Calculated properties

We ran DFT (PBE) on a neutral copper vacancy (VCu) in Pt2CuAl in Pmmm (under +1% of biaxial strain in the (100) plane ({110} on the underlying tetragonal axes), 32-atom cell) and found that its average outward relaxation of the first-neighbor shell around the defect is -0.034 Å and its maximum displacement of a host atom from its unrelaxed position is 0.057 Å. We ran DFT (PBE) on a neutral O vacancy (site 2 of 4) in TiIr3O8 in P2/m (24-atom cell) and found that its average outward relaxation of the first-neighbor shell around the defect is 0.006 Å and its maximum displacement of a host atom from its unrelaxed position is 0.148 Å. When a neutral W-on-Te antisite (site 2 of 3) in W4Se5Te3 in Pm (24-atom cell) is calculated with rev-vdW-DF2, the average outward relaxation of the first-neighbor shell around the defect is -0.217 Å and the maximum displacement of a host atom from its unrelaxed position is 0.266 Å. We ran r2SCAN+D3(BJ) on a neutral tungsten vacancy (VW) (next to 3 S and 3 Se) in ordered WS0.5Se1.5 in Pmn2_1 (24-atom cell) and found that its average outward relaxation of the first-neighbor shell around the defect is 0.030 Å and its maximum displacement of a host atom from its unrelaxed position is 0.410 Å. When a neutral phosphorus-on-arsenic antisite (PAs) (next to 4 In) in ordered In0.6Al0.4P0.2As0.8 in Cm (30-atom cell) is calculated with DFT (PBEsol), the average outward relaxation of the first-neighbor shell around the defect is -0.063 Å and the maximum displacement of a host atom from its unrelaxed position is 0.069 Å. We ran DFT (PBEsol) on a neutral zinc-on-arsenic antisite (ZnAs) in beta-BaZn2As2 in I4/mmm (25-atom cell) and found that its average outward relaxation of the first-neighbor shell around the defect is -0.196 Å and its maximum displacement of a host atom from its unrelaxed position is 0.324 Å. When a neutral Si vacancy (next to 9 Si, 2 Ti and 3 Zr) in ZrTiSi4 in F222 (36-atom cell) is calculated with DFT (PBEsol), the average outward relaxation of the first-neighbor shell around the defect is -0.010 Å and the maximum displacement of a host atom from its unrelaxed position is 0.098 Å. When a neutral oxygen vacancy (VO) (next to 1 Nb and 1 Ta) in TaNbO5 in Pmc2_1 (28-atom cell) is calculated with DFT (PBE), the average outward relaxation of the first-neighbor shell around the defect is 0.448 Å and the maximum displacement of a host atom from its unrelaxed position is 0.471 Å. We ran DFT (PBEsol) on a neutral N vacancy (site 1 of 3) in Ga2NP in P3m1 (36-atom cell) and found that its average outward relaxation of the first-neighbor shell around the defect is 0.035 Å and its maximum displacement of a host atom from its unrelaxed position is 0.303 Å. When a neutral Ta vacancy in rock-salt TaC in Fm-3m (32-atom cell) is calculated with DFT (r2SCAN), the average outward relaxation of the first-neighbor shell around the defect is 0.026 Å and the maximum displacement of a host atom from its unrelaxed position is 0.074 Å. When a neutral gallium vacancy (VGa) in MnGa2O4 in Fd-3m (28-atom cell) is calculated with DFT (PBE), the average outward relaxation of the first-neighbor shell around the defect is 0.245 Å and the maximum displacement of a host atom from its unrelaxed position is 0.348 Å. We ran PBE+D3(BJ) on a neutral selenium vacancy (VSe) (next to 2 Ta and 1 W) in ordered TaW0.5Mo0.5Se4 in Pmm2 (24-atom cell) and found that its average outward relaxation of the first-neighbor shell around the defect is -0.136 Å and its maximum displacement of a host atom from its unrelaxed position is 0.173 Å. When a neutral silicon vacancy (VSi) in β-tin Si in I4_1/amd (32-atom cell) is calculated with DFT (PBEsol), the average outward relaxation of the first-neighbor shell around the defect is 0.033 Å and the maximum displacement of a host atom from its unrelaxed position is 0.112 Å. We ran DFT (PBEsol) on a neutral O vacancy (next to 1 Ge and 2 Hf) in HfGeO4 in Cmmm (under -0.8% of biaxial strain in the (010) plane (on the ordered crystal's own axes), 24-atom cell) and found that its average outward relaxation of the first-neighbor shell around the defect is -0.139 Å and its maximum displacement of a host atom from its unrelaxed position is 0.495 Å. We ran DFT (PBE) on a neutral silicon vacancy (VSi) (site 3 of 3) in HfSi3O8 in P2 (24-atom cell) and found that its average outward relaxation of the first-neighbor shell around the defect is 0.187 Å and its maximum displacement of a host atom from its unrelaxed position is 0.332 Å. When a neutral nickel vacancy (VNi) (next to 4 Mn and 8 Ni) in MnCoNi6 in P4/mmm (32-atom cell) is calculated with DFT (PBE), the average outward relaxation of the first-neighbor shell around the defect is -0.022 Å and the maximum displacement of a host atom from its unrelaxed position is 0.102 Å. When a neutral oxygen vacancy (VO) (site 1 of 2) in ordered Hf0.5Zr0.5SiO4 in I-4m2 (36-atom cell) is calculated with DFT (PBE), the average outward relaxation of the first-neighbor shell around the defect is -0.222 Å and the maximum displacement of a host atom from its unrelaxed position is 0.231 Å. When a neutral V vacancy in C15 TaV2 in Fd-3m (24-atom cell) is calculated with DFT (PBE), the average outward relaxation of the first-neighbor shell around the defect is -0.146 Å and the maximum displacement of a host atom from its unrelaxed position is 0.168 Å. We ran DFT (PBEsol) on a neutral Cu-on-Ga antisite in LiCuGa2S4 in I-42m (32-atom cell) and found that its average outward relaxation of the first-neighbor shell around the defect is -0.054 Å and its maximum displacement of a host atom from its unrelaxed position is 0.063 Å. We ran PBE+D3(BJ) on a neutral tellurium vacancy (VTe) (site 3 of 3) in ordered HfS0.5Se0.75Te0.75 in P3m1 (36-atom cell) and found that its average outward relaxation of the first-neighbor shell around the defect is 0.305 Å and its maximum displacement of a host atom from its unrelaxed position is 0.347 Å. We ran DFT (r2SCAN) on a neutral phosphorus vacancy (VP) in zinc-blende BP in F-43m (54-atom cell) and found that its average outward relaxation of the first-neighbor shell around the defect is 0.155 Å and its maximum displacement of a host atom from its unrelaxed position is 0.155 Å. When a neutral sulfur vacancy (VS) (site 2 of 4) in NbW3S8 in Pmm2 (24-atom cell) is calculated with PBE+D3(BJ), the average outward relaxation of the first-neighbor shell around the defect is -0.061 Å and the maximum displacement of a host atom from its unrelaxed position is 0.087 Å. We ran DFT (PBE) on a neutral chlorine-on-phosphorus antisite (ClP) in Zr2Ge2PCl in P4mm (24-atom cell) and found that its average outward relaxation of the first-neighbor shell around the defect is 0.106 Å and its maximum displacement of a host atom from its unrelaxed position is 0.106 Å. We ran DFT (PBE) on a neutral indium-on-phosphorus antisite (InP) in ordered InP0.5As0.5 in R3m (under +3% of biaxial strain in the (0001) plane ({111} on the underlying cubic axes), 28-atom cell) and found that its average outward relaxation of the first-neighbor shell around the defect is 0.232 Å and its maximum displacement of a host atom from its unrelaxed position is 0.454 Å. When a neutral selenium vacancy (VSe) (next to 6 Sn) in Sn3PbSe4 in Pm-3m (32-atom cell) is calculated with DFT (PBEsol), the average outward relaxation of the first-neighbor shell around the defect is -0.085 Å and the maximum displacement of a host atom from its unrelaxed position is 0.085 Å. We ran DFT (PBEsol) on a neutral cadmium-on-arsenic antisite (CdAs) (next to 1 Cd, 4 Mg and 2 Zn) in ordered Mg2Cd0.5Zn0.5As2 in P1 (30-atom cell) and found that its average outward relaxation of the first-neighbor shell around the defect is 0.046 Å and its maximum displacement of a host atom from its unrelaxed position is 0.286 Å. We ran DFT (PBEsol) on a neutral magnesium vacancy (VMg) in MgBeZn2S4 in R3m (32-atom cell) and found that its average outward relaxation of the first-neighbor shell around the defect is -0.119 Å and its maximum displacement of a host atom from its unrelaxed position is 0.181 Å. When a neutral hafnium vacancy (VHf) (15-fold site) in Hf5Ga3 in P6_3/mcm (32-atom cell) is calculated with DFT (PBE), the average outward relaxation of the first-neighbor shell around the defect is -0.011 Å and the maximum displacement of a host atom from its unrelaxed position is 0.332 Å. When a neutral Mg vacancy in MgZnO2 in R3m (28-atom cell) is calculated with DFT (PBEsol), the average outward relaxation of the first-neighbor shell around the defect is 0.210 Å and the maximum displacement of a host atom from its unrelaxed position is 0.217 Å. When a neutral indium vacancy (VIn) (site 2 of 3) in ordered In1.5Ga0.5O3 in R3 (40-atom cell) is calculated with DFT (PBEsol), the average outward relaxation of the first-neighbor shell around the defect is 0.168 Å and the maximum displacement of a host atom from its unrelaxed position is 0.345 Å. We ran DFT (PBEsol) on a neutral manganese-on-nickel antisite (MnNi) in MnNiAl2 in P4/mmm (32-atom cell) and found that its average outward relaxation of the first-neighbor shell around the defect is 0.037 Å and its maximum displacement of a host atom from its unrelaxed position is 0.038 Å. When a neutral gold vacancy (VAu) in half-Heusler YAuSn (24-atom cell) is calculated with DFT (r2SCAN), the average outward relaxation of the first-neighbor shell around the defect is -0.115 Å and the maximum displacement of a host atom from its unrelaxed position is 0.238 Å.